one Cl atom replacing one O atom in a-InGaZnO4 at a reduced density of 5.24 g/cm³, at an O site originally bonded to Ga at 1.84 Å, Ga at 1.84 Å, Zn at 2.04 Å; HSE06 (relaxed in HSE06) (remark: a learned potential made the glass; not checked against measurements; one site in one model); E_CBM - E(+1/−1) -0.70 eV
Si(001)-2×1 with all other surface sites capped by H, band of the twist of SiH2 bonded to Ge and Si (mixed with the rock of SiH3 bonded to Si; wag of SiH2 bonded to Ge and Si; one mode per cell) at the reacting site after the step Si2H6(g) → Si2H5* + H* (at the two atoms of one dimer (bare Si and bare Ge)), 2.4 nm² cell; r2SCAN+rVV10 (remark: the product may have lower forms); harmonic vibrational frequency 664 1/cm; harmonic wavenumber with deuterium substituted for hydrogen 488 1/cm
F-covered monoclinic ZrO2(-111), 18.0 F atoms/nm², ligand transfer F* + SiCl2(CH3)2 → Cl* + SiFCl(CH3)2, which hands Cl to a top Zr atom (originally bonded to 5 F and 3 O), 1.33 nm² cell; rev-vdW-DF2//r2SCAN+rVV10 (remark: not checked against measurements; the starting site has a lower form; the surface is metastable, as it has a lower form); adsorption energy before reaction (negative if bound) -0.46 eV; reaction energy with products still adsorbed, relative to the separated reactants -0.28 eV; overall reaction energy for the lowest-energy surface structure found, separated reactants to separated products -0.03 eV
amorphous SiO2 with 4.1 OH per nm², MoOF4 adsorbed on a full inhibitor layer of (dimethylamino)trimethylsilane (bound by SiMe3(NMe2) + H* → SiC3H9* + C2H7N; 2.8 per nm²), 1.45 nm² cell; transition-state theory on optB88-vdW//r2SCAN+rVV10 (remark: not checked against measurements; one patch of a glass that a learned potential made; the slab has a lower form; with estimated vibrations); log10(k_des/s⁻¹) for molecular desorption at 250 °C 11.7; log10(k_des/s⁻¹) for molecular desorption at 400 °C 12.7
gas-phase dissociation MoCl5(SMe) → MoCl5 + SMe; ωB97M-V//ωB97X-D3(BJ) (remark: not checked against measurements; spin-contaminated); bond dissociation energy at 0 K 0.72 eV
γ-TiAl(110) slab with one As-for-Al substitution in the top atomic layer of its Al-terminated surface, indices of the four-atom cell; BEEF-vdW on rescaled rev-vdW-DF2 geometries (remark: the same calculation in rev-vdW-DF2 missed its lab check on pure metals); substitutional impurity formation energy (μ_As set by gaseous AsH3 minus 3/2 H2, μ_Al by bulk solid Al) -1.82 eV; segregation energy relative to the equivalent site 5.5 Å below the surface (negative if this site is favored) -0.98 eV
the gas-phase dissociative electron attachment e⁻ + 1,3-C4H6 → CH2CHCCH2 + H⁻, parent molecule: 1,3-butadiene; ωB97M-V//ωB97X-D3(BJ) (remark: not checked against measurements); 0 K thermochemical limit for the reaction 3.44 eV
a Ge dangling bond (backed by two Si and one Ge) near the interface of SiO2 on relaxed Si0.5Ge0.5(001), 0.5 Å into the Si0.5Ge0.5 from interface 2, Fermi level at the VBM of Si0.5Ge0.5, against H2 molecules; HSE06 (remark: one site in one model; not checked against measurements); E^f (q = +1), H-passivated site as reference 1.50 eV; E^f (q = 0), H-passivated site as reference 1.02 eV; E^f (q = -1), H-passivated site as reference 1.16 eV